Simulation summary

With r2SCAN, we obtain for MnCo2Pd3Ni9 [Cm] (remark: doubtful: it includes the strain energy of another functional's geometry) an E_mix (ref. CoPdNi₃ and MnPdNi₃, both R3m) of -27.52 meV/atom.